First-principles data

Q: What does PBEsol with the coupling to phonons give for Ca3Cu2N3 (I4/mmm)?
A: The linear specific heat coefficient is 11.93 mJ/(mol K²).

Q: What does r²SCAN give for ruthenium diphosphide (No. 225)?
A: The net magnetic moment μ is 0.00 μB/atom.